underdense amorphous InGaZnO₄ of density 5.53 g/cm³, Zn atom (bonded to 4 O; 3.73 Å from the defect) at an O vacancy (charge +2; the missing O was bonded to 2 In and 1 Ga; nearest metals In at 2.2 Å, Ga at 2.3 Å, In at 2.4 Å, In at 3.3 Å and Ga at 3.6 Å) by HSE06 on r2SCAN geometries (remark: such values missed their lab check; a learned potential made the glass) → electric quadrupole interaction constant C_Q(⁶⁷Zn) 22.2 MHz